We ran GGA-PBEsol on the Pt monomer on monolayer MoSe₂ (remark: the same calculation in r2SCAN+rVV10 missed its lab check on metal adatoms) and found that its adsorption energy from the free atom (negative if bound) is -3.432 eV. We ran RPBE on an isolated W adatom on Pt(111) under 1.5% biaxial tensile strain (remark: the same calculation in r2SCAN+rVV10 missed its lab check on metal adatoms; the program warned about an electronic state) and found that its adsorption energy from the free atom (negative if bound) is -6.231 eV. When one adsorbed Cr atom on an Hf(0001) substrate is calculated with RPBE (remark: the same calculation in r2SCAN+rVV10 missed its lab check on metal adatoms; the slab's magnetism may be an artefact), the adsorption energy from the free atom (negative if bound) is -2.632 eV. When an isolated Mn adatom on Cu(111) under 3% biaxial tensile strain is calculated with GGA-PBEsol (remark: the same calculation in r2SCAN+rVV10 missed its lab check on metal adatoms), the adsorption energy from the free atom (negative if bound) is -2.862 eV.